Computed values

| Formula | Space group | Method | Result |
|---|---|---|---|
| AgInS2 | R-3m, no. 166 | r2SCAN | ΔHf -0.53 eV/atom |
| Na2Cu4S3 | C2/m, no. 12 | r2SCAN | electron effective mass along a direction 19° from [10−1] 0.32 m₀; effective mass of electrons along the crystallographic b axis 0.49 m₀; electron effective mass along a direction 7° from [101] 0.71 m₀ |